HSE06 gives the (110) surface of MoGaO3 [C2/c] (13.4 Å film) (remark: not the ground state) a calculated bandgap of 1.80 eV.

PBEsol gives a substitutional platinum impurity at the ruthenium site (site 1 of 3) in Ta2Ru3Si2 [R3m, no. 160] (1 out of 12) a calculated largest energy gap near the Fermi level of 0.263 eV and a calculated electronic gap between occupied and empty levels of 0.000 eV.

HSE06 predicts that the (11-20) surface plane of Na2ScO6I [R-3, no. 148] (film 5.5 angstroms in thickness) has an ionization energy of 6.59 eV.

MACE-MPA-0 (machine-learned potential) predicts that the (110) surface plane of IrCo4Al5 [P4/mmm, no. 123] (film 6.1 angstroms in thickness) has a surface energy σ of 2.05 J/m2.

r²SCAN gives a substitutional yttrium impurity at the barium site (10-fold site) in Ba3AlO5 [I4/mcm, no. 140] (1 out of 24) (remark: doubtful: the result may have an error that comes from the set-up or the analysis) a mean dopant–neighbour distance over the 10 closest atoms of 2.762 Å.

rev-vdW-DF2 predicts that a neutral vacant hafnium site in HfZr3Sb2P2 [P3m1, no. 156] (32 atoms per supercell, pure elements as reference) (remark: doubtful: it includes the strain energy of another functional's geometry) has a formation energy E_f of 3.31 eV.

MACE-MPA-0 (machine-learned potential) gives a neutral B vacancy (4-fold site) in IrB3 [P63/mmc] (32-atom cell, Ir-rich) a formation energy E_f of 0.50 eV.

HSE06 gives the (110) surface plane of Au5In [P2/m, no. 10] (film 11.4 angstroms in thickness) (remark: doubtful: the cells may differ in a second way, such as a distortion that only some of them made, so their differences needn't come from the stated change) a DOS within ~0.2 eV of EF of 0.221 states/eV per atom.

HSEsol predicts that the (110) surface of TiTa2Ru4Al [P4/mmm] (8.7 Å film) has a DOS within ~0.2 eV of EF of 0.321 states/eV per atom.

HISS predicts that a substitutional zinc impurity at the aluminum site in CoNi3Al4 [Cmmm, no. 65] (4.17% Zn-doped) has a DOS within ~0.4 eV of EF of 0.197 states/eV per atom, a spin polarisation near the Fermi level of 7.83 % and a highest spin magnetic moment among all atomic sites of 1.550 Bohr magnetons.

PBEsol+D3(BJ) gives alpha-Sn [Fd-3m] a DOS within ~0.2 eV of EF of 0.073 states/eV per atom.

optB88-vdW predicts that Pb substituting for Al in Al2C [P63/mmc] (1 in 36) (remark: doubtful: it includes the strain energy of another functional's geometry) has an energy of substitution of 3.58 eV.

PET-OMAD-S (machine-learned potential) predicts that a substitutional tin impurity at the aluminum site (site 3 of 4) in Al4Hf2ZrC6 [R3m, no. 160] (1 out of 16) has an energy of substitution of 1.85 eV.

PBEsol+SOC predicts that a neutral Ga vacancy (site 2 of 2) in Sc2Ga3AlN6 [P2/m] (24-atom cell) (remark: doubtful: the moment doesn't fit the electron count, so bands are partly filled on this k-mesh) has a cell spin magnetic moment of 2.539 Bohr magnetons, a highest spin magnetic moment among all atomic sites of 0.259 Bohr magnetons and a magnitude of the largest atomic orbital magnetic moment of 0.001 Bohr magnetons.

TM predicts that a substitutional zirconium impurity at the yttrium site in YSc7 [Fm-3m, no. 225] (1 out of 4) has a DOS within ~0.4 eV of EF of 1.800 states/eV per atom.

PET-MAD-S 1.6 (machine-learned potential) predicts that a neutral vacant vanadium site in NbVW2 [F-43m, no. 216] (32 atoms per supercell, pure elements as reference) has a formation energy E_f of 2.94 eV.

PBEsol gives a substitutional palladium impurity at the silver site in Ca3Ag2Al7 [R-3m, no. 166] (1 out of 8) an energy of substitution of -1.22 eV.

PBEsol gives a substitutional manganese impurity at the iron site in L12 Fe3Ga (1 out of 24) an a-axis lattice constant of 3.598 Å, a mean dopant–neighbour distance over the 12 closest atoms of 2.552 Å and a change in average atomic volume of -0.067 %.

HSEsol gives Ti2CoNiPt4Al4 [Cm, no. 8] a calculated bandgap of 0.00 eV.

OFR2 predicts that a substitutional germanium impurity at the silicon site in LaMo2Si2C [P4/mmm, no. 123] (1 out of 8) has a DOS within ~0.4 eV of EF of 0.516 states/eV per atom.

r²SCAN gives a neutral P vacancy (site 5 of 5) in In6AlP5Sb2 [R3m] (42-atom cell) a calculated electronic gap between occupied and empty levels of 0.000 eV.

HSE06+D3 gives a freestanding sheet of CaMgP2Se6 [R3, no. 146] (3 layers thick) an EA of 3.71 eV.

HSE06 predicts that the (100) surface plane of Mn3Zn2Ga2 [C2/m, no. 12] (film 4.5 angstroms in thickness) has a calculated bandgap of 0.00 eV.

rMS-RPBEl gives a neutral vacant aluminum site in BaMnAl3 [Pm-3m, no. 221] (40 atoms per supercell, pure elements as reference) (remark: doubtful: it includes the strain energy of another functional's geometry) a formation energy E_f of 2.06 eV.